Calculated properties

With RPBE, we obtain for the Cᵢ-Va_Ti complex in TiSi (titanium monosilicide) (No. 62) (remark: not checked against measurements; only metastable, as the same atoms are lower as a pair) a formation energy relative to the most stable C site in the extreme Ti-rich limit, where a native defect has zero formation energy of 4.95 eV, a formation energy relative to the most stable C site in the extreme Si-rich limit, where a native defect has zero formation energy of 0.24 eV and a formation energy above that of the most favorable C site, for chemical potentials at the middle of their allowed range of 1.75 eV.